DFT results

At the HSE06@PBE level, a neutral O vacancy (3-fold site) in Cs2PbO3 [Cmcm] (36-atom cell) shows a computed largest energy gap near the Fermi level of 2.647 eV and a computed ε(lowest unoccupied) − ε(highest occupied) of 2.647 eV.

According to PBE, CrF2(001) surface [P21/c] (film 11.8 angstroms in thickness) has a surface energy σ of 0.9 J/m².